ZnInGaO4 in R3m, V on Zn's site, ordered model, charge +3, no free-carrier scattering, 1e20 defects/cm³, averaged over directions by HSE06 (partly with r2SCAN force constants) + T-matrix and Boltzmann transport (remark: the same calculation in r2SCAN missed its lab check on dopants that give free carriers; the defect's scattering is probably a little low; the real, disordered material conducts heat much less well) -> phonon thermal conductivity at 300 K with defect-induced force-constant changes but no mass difference 17.3 W/(m K)